Computed values

crystal	symmetry	theory	heat of formation [eV atom⁻¹]
CaN₂Si	No. 9	r2SCAN	-1.43